Q: What does r²SCAN+rVV10 give for triclinic Ag5AsSe4 [P1, triclinic]?
A: The 4d-projected electron count per Ag site in the occupied bands is 9.8, the band center ε_4d − E_VBM of occupied Ag states is -3.94 eV, the 4s-projected electron count per As site in the occupied bands is 1.8, the band center ε_4s − E_VBM of occupied As states is -10.81 eV, the 4p-projected electron count per As site in the occupied bands is 2.9 and the 4p-projected electron count per Se site in the occupied bands is 4.6.

Task: estimate the r²SCAN+rVV10 result for Bi2Se3 [C2/m].
Answer: average Bi Bader charge 1.05 e and average Se Bader charge -0.70 e